[GFN1-xTB (tight binding)] ordered Sn0.2Ge0.1Si0.7 (Cm), (010) in-plane biaxial strain of -1%: elastic strain energy = 2.220 meV/atom, average in-plane stress (tensile positive) = -1.478 GPa
[EAM (force field)] 4H-Ag (P63/mmc), uniaxially strained by +0.75% along [1-100]: elastic strain energy = 0.245 meV/atom, tension-positive uniaxial stress = 0.614 GPa
[WC] NiCu (I41/amd), (001) in-plane biaxial strain of +1.5% (remark: doubtful: it includes the strain energy of another functional's geometry): elastic strain energy = 6.274 meV/atom
[SevenNet-l3i5+D3(BJ) (machine-learned potential)] La4ZnAs4O (P-43m), (001) in-plane biaxial strain of -1.5%: elastic strain energy = 4.189 meV/atom, average in-plane stress (tensile positive) = -1.863 GPa
[DFT-PBEsol] Ba2H3NO6 (P-62m), +2.4% biaxial strain in the (0001) plane: elastic strain energy = 3.794 meV/atom, average in-plane stress (tensile positive) = 2.238 GPa
[EAM (force field)] CoAg (P-6m2), -3.6% axial strain along [11-20] at fixed cross-section: elastic strain energy = 14.28 meV/atom, tension-positive uniaxial stress = -9.326 GPa
[SevenNet-l3i5 (machine-learned potential)] ordered PbZr0.5Ti0.5O3 (Pmm2), (001) in-plane biaxial strain of +1.2%: elastic strain energy = 1.614 meV/atom, average in-plane stress (tensile positive) = 1.590 GPa
[DFT-PBE] SiGe7 (Pmm2), +2% biaxial strain in the (100) plane: elastic strain energy = 7.444 meV/atom, average in-plane stress (tensile positive) = 2.535 GPa
[DFT (LDA)] 2H-WSe2, (0001) in-plane biaxial strain of -0.8%: elastic strain energy = 2.156 meV/atom, average in-plane stress (tensile positive) = -2.044 GPa
[r²SCAN+D3(BJ)] AlB2N2P (Cm), +0.5% biaxial strain in the (001) plane: elastic strain energy = 0.384 meV/atom, average in-plane stress (tensile positive) = 1.127 GPa
[DFT-HSE06] MoS2, sheet, +3% uniaxial strain along a shortest lattice vector (remark: doubtful: it includes the strain energy of another functional's geometry): elastic strain energy = 8.143 meV/atom
[PW91] GeSSe, sheet, +1.5% biaxial strain in its plane: elastic strain energy = 4.812 meV/atom, average in-plane stress (tensile positive) = 1.397 N/m
[PET-OMAD-S (machine-learned potential)] GaB4N3P2 (R3m), +1% biaxial strain in the (0001) plane: elastic strain energy = 2.412 meV/atom, average in-plane stress (tensile positive) = 4.216 GPa
[PET-OMat-S (machine-learned potential)] MnNiP (P-62m), (0001) in-plane biaxial strain of -1.6%: elastic strain energy = 2.932 meV/atom, average in-plane stress (tensile positive) = -3.105 GPa
[PET-OMat-S (machine-learned potential)] ordered In0.75Ga0.25P (Cm), biaxially strained by +1.5% in the (001) plane, cell otherwise fixed: elastic strain energy = 4.931 meV/atom, average in-plane stress (tensile positive) = 2.023 GPa
[SevenNet-l3i5 (machine-learned potential)] InGa5As5Sb (P3m1), (0001) in-plane biaxial strain of +1.2%: elastic strain energy = 2.254 meV/atom, average in-plane stress (tensile positive) = 1.135 GPa
[PET-OMat-S (machine-learned potential)] Ta4WN5 (P-6m2), uniaxially strained by -1% along [0001]: elastic strain energy = 2.267 meV/atom, tension-positive uniaxial stress = -6.769 GPa
[DFT-r2SCAN] W3Ge2Si4 (Cm), +0.75% biaxial strain in the (100) plane: elastic strain energy = 2.518 meV/atom, average in-plane stress (tensile positive) = 3.957 GPa
[PET-MAD-S 1.6 (machine-learned potential)] Ru2PS2Br (P21), biaxially strained by +2.25% in the (001) plane, cell otherwise fixed: elastic strain energy = 19.17 meV/atom, average in-plane stress (tensile positive) = 7.830 GPa
[MACE-MPA-0 (machine-learned potential)] wurtzite BeSe (P63mc), +3% biaxial strain in the (0001) plane, other dimensions held: elastic strain energy = 19.60 meV/atom, average in-plane stress (tensile positive) = 5.522 GPa
[SevenNet-l3i5 (machine-learned potential)] wurtzite AlN, (0001) in-plane biaxial strain of -0.8%: elastic strain energy = 1.911 meV/atom, average in-plane stress (tensile positive) = -3.653 GPa
[MACE-MPA-0+D3(BJ) (machine-learned potential)] NbS2Cl2 (C2/m), -1.6% uniaxial strain along [100]: elastic strain energy = 1.478 meV/atom, tension-positive uniaxial stress = -1.360 GPa
[DFT (LDA)] RbW2O6 (Fd-3m), (001) in-plane biaxial strain of -0.8%: elastic strain energy = 1.848 meV/atom, average in-plane stress (tensile positive) = -1.994 GPa
[MACE-MPA-0 (machine-learned potential)] Ag9InSnBi (Amm2), -0.75% uniaxial strain along [100]: elastic strain energy = 0.097 meV/atom, tension-positive uniaxial stress = -0.201 GPa
[PET-OMAD-S (machine-learned potential)] InAlO3 (Cm), +1.6% biaxial strain in the (010) plane: elastic strain energy = 5.647 meV/atom, average in-plane stress (tensile positive) = 4.938 GPa
[WC] GaNbC2 (P63mc), biaxially strained by +3% in the (11-20) plane, cell otherwise fixed: elastic strain energy = 24.63 meV/atom, average in-plane stress (tensile positive) = 9.286 GPa
[rigid-ion Morse (force field)] MgZnO2 (R3m), +1.2% uniaxial strain along [11-20]: elastic strain energy = 0.448 meV/atom, tension-positive uniaxial stress = 0.988 GPa
[PET-OMat-S (machine-learned potential)] FePO3 (R3m), -1.5% biaxial strain in the (0001) plane, other dimensions held: elastic strain energy = 5.461 meV/atom, average in-plane stress (tensile positive) = -4.438 GPa
[DFT-PBE] Pd3HgCd3Sn (Pm), (100) in-plane biaxial strain of +1% (remark: doubtful): elastic strain energy = 1.438 meV/atom
[PET-OMat-S (machine-learned potential)] TaVCN (P3m1), biaxially strained by +4.5% in the (10-10) plane, cell otherwise fixed: elastic strain energy = 91.50 meV/atom, average in-plane stress (tensile positive) = 29.14 GPa
[PET-OMAD-S+D3(BJ) (machine-learned potential)] α-HgI2 (P42/nmc), (001) in-plane biaxial strain of -1.2%: elastic strain energy = 0.618 meV/atom, average in-plane stress (tensile positive) = -0.228 GPa
[PET-MAD-S 1.6 (machine-learned potential)] ordered ZnS0.6Se0.4 (Cm), uniaxially strained by +1% along [001]: elastic strain energy = 0.648 meV/atom, tension-positive uniaxial stress = 1.048 GPa